DFT results

[DFT-PBEsol] gadolinium nickel germanide (GdNiGe) (No. 194): magnetic moment per atom = 2.36 μB/atom
[DFT-PBEsol] intermetallic Fe4CoNi3 (No. 99) (remark: doubtful): magnetic moment per atom = 1.64 μB/atom